Simulation summary

Ta3NbS8 (Pmm2), +1% biaxial strain in the (010) plane
functional: PBE+D3(BJ)
a: 3.331 Å
lattice constant b: 11.61 Å
unit-cell parameter c: 5.779 Å
mass per unit volume: 6.628 g/cc
mean nearest-neighbour distance: 2.470 Å
shortest Ta–neighbor distance in the first coordination shell: 2.459 Å

GaAl2P2As (No. 8), biaxial ε∥ = +3%, (001) plane
functional: PBE
a: 21.07 Å
lattice constant b: 4.056 Å
unit-cell parameter c: 6.394 Å
mass per unit volume: 3.166 g/cc
mean nearest-neighbour distance: 2.424 Å
shortest Ga–neighbor distance in the first coordination shell: 2.401 Å